Task: estimate the transition-state theory on optB88-vdW//r2SCAN+rVV10 result for H2O adsorbed on a full inhibitor layer of acetic acid (bound by AcOH + OH* → C2H3O2* + H2O; 6.7 per nm²) on OH-terminated amorphous HfO2 (6.7 OH nm⁻²) (surface cell area 1.19 nm²) (remark: r2SCAN+rVV10 missed its lab check on layers' densities and losses; one patch of a glass that a learned potential made).
Answer: Arrhenius Ea for molecular desorption at 250 °C 0.50 eV, base-10 logarithm of the rate constant for desorption of the intact molecule in s⁻¹ at 150 °C 10.0, base-10 logarithm of the rate constant for desorption of the intact molecule in s⁻¹ at 250 °C 11.1, base-10 logarithm of the rate constant for desorption of the intact molecule in s⁻¹ at 350 °C 11.9 and base-10 logarithm of the rate constant for desorption of the intact molecule in s⁻¹ at 450 °C 12.4

Q: What does transition-state theory on rev-vdW-DF2//r2SCAN+rVV10 give for the reaction ZrCp(NMe2)3 → Zr(C5H5)(NMe2)2* + NMe2* (ZrCp(NMe2)3 = (cyclopentadienyl)tris(dimethylamido)zirconium) at a full inhibitor layer of butanethiol (bound by BuSH → C4H9S* + ½ H2; 5.6 per nm²), less one molecule per cell, on bare TiN(100) surface (surface cell area 1.78 nm², p = 10 Pa) (remark: not checked against measurements; from a constrained structure, not a true saddle; its electronic state is in doubt; the final products' energy is unknown; the inhibitors move aside, over an unknown barrier; the reference layer relaxed to a lower form; with estimated vibrations)?
A: The log10 of the site-normalised net rate (s⁻¹) at 150 °C, parallel reactions not considered is -69.9, the log10 of the site-normalised net rate (s⁻¹) at 250 °C, parallel reactions not considered is -57.9 and the log10 of the site-normalised net rate (s⁻¹) at 350 °C, parallel reactions not considered is -49.7.